With mBJ, we obtain for the strontium calcium fluoride Sr3CaF8 (Pm-3m) a theoretical energy band gap of 10.3 eV. Calculations on the calcium bismuth oxide Ca5Bi2O2 (P4/mmm) with DFT-HSE06 yield a theoretical energy band gap of 1.3 eV. Calculations on SnSi3O8 (C2/m) (with the lattice vectors of GeSi3O8) with DFT-HSE06 yield a theoretical energy band gap of 6.7 eV. Calculations on KSeBiS (Cm) with DFT (LDA) yield a theoretical energy band gap of 0.8 eV.